Simulation summary

| crystal | symmetry | system | method | remark | result | lab value |
|---|---|---|---|---|---|---|
| glaserite K1.5Na0.5SO4 | - | - | DFT-PBEsol | - | elastic constant C33 71.64 GPa; elastic constant C44 17.85 GPa; Poisson's ratio (Hill average) 0.251; longitudinal speed of sound in a polycrystal 4.776 km/s; transverse speed of sound in a polycrystal 2.755 km/s; elastic Debye temperature 373.1 K | - |
| TaWSi4 | #12 | uniaxial strain ∥ [100]: -3% | DFT-PBE | - | lattice constant a 8.396 Å; lattice constant b 3.284 Å; lattice constant c 6.513 Å; density 9.470 g/cm³; mean distance to the nearest neighbour 2.605 Å; shortest distance from Si to its first shell of neighbours 2.601 Å | - |
| B3AlN2P2 | #156 | - | DFT-PBE | - | electron effective mass 0.30 m_e | - |
| CsCl-type RhAl | - | - | DFT-PBEsol | - | density of states within about 0.2 eV of the Fermi level 0.270 states/eV per atom; mean Fermi velocity 5.689 10⁵ m/s | - |
| Sc2GaAlO6 | P-6m2 | - | DFT-HSE06 | - | calculated band gap 5.0 eV | - |
| MnGa | #198 | - | DFT (LDA) | doubtful: it includes the strain energy of another functional's geometry | formation energy 0.0 eV/atom | - |
| ZrN | #194 | - | DFT-PBE | - | lowest optical phonon at the zone centre (negative if imaginary) 172.0 cm⁻¹ | - |
| cubic ZnTe | - | uniaxial strain ∥ [110]: -3% | DFT-PBE | doubtful | mean electronic relative permittivity 9.037 | unstrained ZnTe (F-43m): electronic permittivity 7.4 |
| VReSe4 | #187 | - | DFT-r2SCAN | - | magnetic moment 0.3 μB/atom | - |
| SiO2 | #70 | +1% biaxial strain in (001), no Poisson relaxation | PET-OMAD-S (machine-learned potential) | - | energy relative to the unstrained cell 2.083 meV/atom; mean in-plane stress, positive in tension 2.381 GPa | - |
| TiMoRu6 | #187 | -1.6% (11-20) biaxial strain | DFT-PBEsol | - | lattice constant a 5.407 Å; lattice constant c 4.219 Å; density 11.48 g/cm³; mean distance to the nearest neighbour 2.622 Å; shortest distance from Ti to its first shell of neighbours 2.611 Å; longest distance from Ti to its first shell of neighbours 2.771 Å | - |
| SnMgGe2N4 | #8 | +1.2% (001) biaxial strain | DFT-PBEsol | - | lattice constant a 9.037 Å; lattice constant b 5.642 Å; lattice constant c 5.113 Å; density 5.275 g/cm³; mean distance to the nearest neighbour 1.914 Å; shortest distance from N to its first shell of neighbours 1.816 Å | - |
| CdSnO2 | #99 | - | HSE06@PBE | - | calculated band gap 1.1 eV | - |
| In3Sn2 | #69 | +0.8% (001) biaxial strain | DFT (LDA) | - | density of states within about 0.2 eV of the Fermi level 0.497 states/eV per atom; mean in-plane stress, positive in tension 0.273 GPa | - |
| Ta2SnPbS4 | #187 | - | PET-MAD-S 1.6 (machine-learned potential) | - | formation energy -1.0 eV/atom | - |
| rock-salt PbTe | - | - | vdW-DF-cx | - | shear modulus (Hill average) 26.58 GPa; Young's modulus (Hill average) 66.27 GPa; Poisson's ratio (Hill average) 0.247 | shear modulus 21.1 GPa (300 K, ultrasonic pulse-echo), Young's modulus 58 GPa, Poisson's ratio 0.26 |